CoPdNi intermetallic, thin film exposing the (11-20) face, roughly 8 angstroms thick / DFT (PBEsol) / a-axis lattice constant: 4.488 Å / b-axis lattice constant: 6.202 Å / avg. NN distance r$_{NN}$: 2.398 Å / thickness t measured between outermost atomic centres: 6.758 Å
ordered Al$_{0.25}$Sc$_{0.5}$In$_{0.125}$Ga$_{0.125}$N (space group Cmmm, No. 65) / SevenNet-l3i5 (machine-learned potential) / Hill shear modulus: 121.2 GPa / Hill Young's modulus E$_{H}$: 304.5 GPa / ω$_{max}$(Γ) of the simulation cell: 654.5 1/cm / energy of mixing ΔE$_{mix}$ (reference states: AlSc$_{2}$InN$_{4}$ and AlSc$_{2}$GaN$_{4}$, both in space group I4/mmm): -5.173 meV atom⁻¹
FeCo$_{2}$ intermetallic (space group P-6m2, No. 187), (11-20)-oriented surface, 3.7 Å thick film / DFT (LDA) / D(E) averaged from about 0.2 eV below to about 0.2 eV above E$_{F}$: 1.202 states/eV per atom / degree of spin polarisation around E$_{F}$: -59.18 % / maximum spin magnetic moment on a single atom: 2.785 μ_B
YLuV$_{2}$O$_{8}$ (yttrium lutetium vanadium oxide) (space group I-4, No. 82) / DFT (PBE) / ΔH$_{f}$: -3.02 eV/atom